PBE run on ScYAlN3 in I4mm, fixed ScInAlN3 cell finished: mean nearest-neighbor separation = 2.051 angstrom, average Y-site bond length (6 nearest neighbors) = 2.278 angstrom
PBE run on Na4TeO5 in P-1 finished: electron effective mass = 0.44 mₑ
PBE+D3(BJ) run on AgAu2 in Cmmm finished: calculated energy band gap = 0.0 eV
PBE run on AgBiPCl in Pm, at 1.5 GPa finished: D(E) averaged from about 0.2 eV below to about 0.2 eV above EF = 0.204 states/eV per atom
MACE-MPA-0 (machine-learned potential) run on AlBN2 in P-6m2 (remark: doubtful: it includes the strain energy of another functional's geometry) finished: ΔEf = -0.5 eV/atom
MACE-MPA-0 (machine-learned potential) run on NbMnFe4 in P-6m2 finished: volume = 13 Å³ per atom
PBE run on Na2YAuCl6 in Fm-3m finished: volume = 30 Å³ per atom
PET-OMAD-S (machine-learned potential) run on TaWC2 in P4/mmm, +1.5% (001) biaxial strain finished: energy difference ΔE with respect to the unstrained lattice = 10.55 meV per atom, average in-plane stress (tensile positive) = 10.33 GPa
r2SCAN run on B4NPAs2 in R3m finished: calculated density = 4.364 g/cm^3, mean nearest-neighbor separation = 1.861 angstrom, lattice parameter a = 3.186 angstrom, lattice parameter c = 30.91 angstrom, avg. 1NN shell distance (B site) = 1.934 angstrom
PBE run on ordered CaS0.5Se0.5 in P-6m2 finished: volume = 30 Å³ per atom
PBE run on ordered Ta0.25Nb0.75O2 in Cmmm, +2% (001) biaxial strain finished: D(E) averaged from about 0.4 eV below to about 0.4 eV above EF = 0.437 states/eV per atom, average in-plane stress (tensile positive) = 6.441 GPa
PBEsol run on La3Ni4Si4 in Immm, +1% (001) biaxial strain finished: D(E) averaged from about 0.4 eV below to about 0.4 eV above EF = 0.799 states/eV per atom, energy difference ΔE with respect to the unstrained lattice = 1.486 meV per atom, average in-plane stress (tensile positive) = 1.540 GPa
PBE run on PtNiSi2 in Pmn2_1, uniaxial strain ε = -3% along [010] finished: calculated energy band gap = 0.0 eV
PBE run on In2GaAlN4 in Cm finished: volume = 14 Å³ per atom
vdW-DF-cx run on gold(I) bromide in P4_2/ncm, uniaxial strain ε = -3% along [100] finished: energy difference ΔE with respect to the unstrained lattice = 0.324 meV per atom, uniaxial stress (tension positive) = -0.156 GPa
PBE run on Pt2Sn3 in P6_3/mmc finished: D(E) averaged from about 0.2 eV below to about 0.2 eV above EF = 0.359 states/eV per atom
PBEsol run on ordered W0.5Mo0.5Te2, 2D form, biaxial in-plane strain ε = +1% finished: mean nearest-neighbor separation = 2.720 angstrom, geometric thickness (center to center of the outermost atoms) = 3.595 angstrom, min. W–1NN distance = 2.722 angstrom, first-shell W bond distance (max.) = 2.725 angstrom
r2SCAN run on ordered Cd0.5Mg0.5CS3 in R-3, +1% (0001) biaxial strain finished: ε⊥ (normal to the (0001) plane) = -1.137 %
LDA run on VSnS2Se2 in P3m1 finished: total magnetic moment per atom = 0.2 Bohr magnetons per atom
HSE06 run on Al3AsSb2 in Imm2 finished: calculated energy band gap = 1.7 eV
r²SCANh run on TlMnF3 in Pm-3m, +1.5% uniaxial strain along [001] finished: largest local spin magnetic moment μ_spin = 4.612 μB [observed: unstrained TlMnF3 (cubic perovskite, Pm-3m): ordered moment = 4.9 μB (for Mn, 4.2 K, neutron diffraction)]
PBE run on ordered Mg0.5Cd0.5Al2O4 in F-43m finished: harmonic mean of the directional hole effective masses = 1.078 mₑ
SCAN run on rhombohedral antimony in R-3m, +2% (0001) biaxial strain (remark: doubtful) finished: D(E) averaged from about 0.2 eV below to about 0.2 eV above EF = 0.123 states/eV per atom
PBEsol run on Mg2HgIn2Pb in Pm, -2% (010) biaxial strain finished: D(E) averaged from about 0.4 eV below to about 0.4 eV above EF = 0.406 states/eV per atom, average in-plane stress (tensile positive) = -1.417 GPa